DFT results

1. MgAl3SiO6(BO3) [Pnma]: r2SCAN meta-GGA electron effective mass m* 0.51 m₀
2. BiCuO2 [P63/mmc]: r2SCAN meta-GGA electron effective mass m* 0.44 m₀
3. rhombohedral LaMgPdCu [R3m]: r2SCAN meta-GGA Mg–Pd nearest-neighbor distance 2.68 angstrom, Mg–Cu nearest-neighbor distance 2.69 angstrom, La–Cu nearest-neighbor distance 2.96 angstrom
4. LaYO2Te [I4mm]: r2SCAN meta-GGA pressure derivative of the band gap 26.5 meV/GPa, calculated ∂E_g/∂(ln V) -2.05 eV, hydrostatic bulk modulus 77.3 GPa
5. tetragonal TiCoRuZn [P4mm]: r2SCAN meta-GGA formation energy -0.34 eV/atom
6. monoclinic Y2RhSnSi [C2/m], Mössbauer hyperfine parameters of 119Sn: r2SCAN meta-GGA Sn Mössbauer isomer shift with respect to CaSnO3 or SnO2 1.83 mm/s, quadrupolar splitting for Sn -1.20 mm/s, V_zz(Sn) 14.1 ×10²¹ V/m², η_Q(Sn) 0.43
7. orthorhombic Sc6Rh2Sn [Immm]: r2SCAN meta-GGA L* 76, CIE 1976 a* coordinate 2, b* coordinate in CIELAB colour space 4, C*_ab 4
8. monoclinic Sr2Au7Ga2 [C2/m]: r2SCAN meta-GGA DOS(E_F) (with SOC) 0.38 per eV per atom
9. monoclinic K2Bi(CO3)(PO4) [P21/m]: HSE06 hybrid DFT calculated minimum vertical gap between the valence and conduction bands 5.36 eV, calculated band gap including spin-orbit coupling 4.48 eV, calculated smallest direct gap including spin–orbit coupling (SOC) 4.54 eV
10. ZnNi2WO6 [R3]: r2SCAN+U shifted to the HSE06 gap direct optical absorption onset E_onset at 1 μm⁻¹ 3.81 eV, calculated energy difference ΔE (absorption onset minus band gap) 0.08 eV, direct optical absorption onset E_onset at 10 μm⁻¹ 4.03 eV, direct optical absorption coefficient α at λ = 589 nm 0.00 per μm, theoretical maximum power conversion efficiency of a 0.5 μm thick solar cell from direct absorption 0.2 %
11. tetragonal Sc2O2Te [I4/mmm]: r2SCAN meta-GGA electron effective mass m* 1.50 m₀
12. C8H8NO9Pr [P-1]: r2SCAN+rVV10 elastic constant C24 0.7 GPa, elastic constant C25 6.7 GPa, elastic constant C26 6.3 GPa, elastic constant C34 -9.9 GPa, elastic constant C35 10.5 GPa, elastic constant C36 -5.7 GPa
13. cubic Ti3RhN [Pm-3m]: r2SCAN meta-GGA unscreened free-carrier plasma energy ħω_p 4.32 eV, lowest plasmon energy 12.35 eV, total solar absorptance of an opaque surface 45 %, visible light transmittance of a 10 nm film 21 %, average interband ε₂ between 800 and 2500 nm 26
14. C14H12Br2N2Pb [C2/c]: r2SCAN+rVV10 VB1–VB2 splitting 0.08 eV
15. orthorhombic Sc2Cr4Ge5 [Ibam]: r2SCAN meta-GGA scandium 3d density of states at the Fermi energy per eV per scandium atom 0.45, chromium 3d density of states at the Fermi energy per eV per chromium atom 0.64, germanium 4s density of states at the Fermi energy per eV per germanium atom 0.037, germanium 4p density of states at the Fermi energy per eV per germanium atom 0.17
16. orthorhombic BaNiSb2 [Fmm2]: r2SCAN+rVV10 volume-normalised absorption cross-section of a small spherical particle in water over 400–700 nm 21 μm²/μm³, volume-normalised absorption cross-section of a small spherical particle in water over 700–1350 nm 5.2 μm²/μm³